[r2SCAN+rVV10] a free-standing (100) film of 6 cation layers cut from monoclinic (P21/c) Hf0.5Zr0.5O2, Hf and Zr in alternate planes, with 4 H2O taken up on each face per 27 Å² cell (remark: not checked against measurements): energy with respect to the bulk monoclinic (P21/c) phase and isolated H2O at 0 K = -275.5 meV per cation
[r2SCAN+rVV10] freestanding (001)-oriented monoclinic HfO2 (P21/c) thin film with a thickness of 2 cation layers, with 2 adsorbed H2O per face in a 26 Å² surface unit cell (remark: not checked against measurements): energy with respect to the bulk monoclinic (P21/c) phase and isolated H2O at 0 K = -38.2 meV per cation
[r2SCAN+rVV10] freestanding (-101)-oriented monoclinic ZrO2 (P21/c) thin film with a thickness of 8 cation layers, with 3 adsorbed H2O per face in a 35 Å² surface unit cell (remark: not checked against measurements): energy with respect to the bulk monoclinic (P21/c) phase and isolated H2O at 0 K = -77.4 meV per cation